Computed values

r2SCAN run on amorphous In-Ga-Zn oxide (In:Ga:Zn = 1:1:4), Zn atom (bonded to 4 O; 3.50 Å from the defect) at interstitial H (charge -1; as H on metal; nearest metals In at 1.8 Å, Ga at 2.4 Å, Zn at 2.6 Å, Zn at 2.7 Å and Ga at 3.3 Å) (remark: not checked against measurements; a learned potential made the glass; usually not the lowest form at this charge; without the cell's charged background, about 0.2 eV higher per unit of positive charge; with the core hole its sign may differ) finished: initial-state chemical shift of the Zn 1s binding energy from its mean in the defect-free film = -0.50 eV, change in the atom's initial-state Zn 1s binding energy on introducing the defect = -0.07 eV
transition-state theory on rev-vdW-DF2//r2SCAN+rVV10 run on clean Ru(0001), reaction [C2H3O2]* + Ru(C6H6)(chd) → [C2H3O2]Ru(C6H6)* + chd (Ru(C6H6)(chd) = (benzene)(1,3-cyclohexadiene)ruthenium) at a full inhibitor layer of acetic acid (bound by AcOH → C2H3O2* + ½ H2; 7.6 per nm²), supercell area 1.57 nm², p_gas = 10 Pa (remark: not checked against measurements; from a constrained structure, not a true saddle; the true top may be higher; with estimated vibrations) finished: Arrhenius activation energy of the reaction from the adsorbed state at 250 °C = 2.99 eV, log10 k_fwd (k_fwd in s⁻¹, adsorbed reactant) at 250 °C = -15.9, log10 of the reactive sticking probability at 250 °C = -31.6
DD-RSH-CAM run on bromellite (beryllium oxide), Ni at the Be position (Ni_Be) (remark: the carriers may be the host's own; a charge may not be stable; this method missed its lab check) finished: highest stable charge q = 2 e
HSE06 run on monoclinic HfO2(001) on amorphous SiO2, Hf atom (bonded to 5 O at 2.05 to 2.23 Å and 1 Si at 2.75 Å; 2.0 Å from the defect's centre; 1.2 Å into the monoclinic HfO2 from the interface) at an O vacancy (charge -1; spin moment 1 μB; 0.5 Å into the monoclinic HfO2 from the interface) in a stack (remark: one small model of the interface) finished: hafnium partial atomic charge (IAO scheme, ground state) = 1.17 e